Calculations on VSn3Se8 (P-3m1) (-2.25% biaxial strain parallel to (0001)) with rMGGAC yield a DOS within ~0.4 eV of E_F of 0.273 states/eV per atom, a spin polarization near the Fermi level of 75.24 % and a highest spin moment of any atom of 1.549 μB. With PET-OMat-S (machine-learned potential), we obtain for Sn5Se4Te (I4/mmm) (remark: without LO-TO splitting) a maximum zone-center phonon frequency (no LO-TO splitting) of 138 cm⁻¹.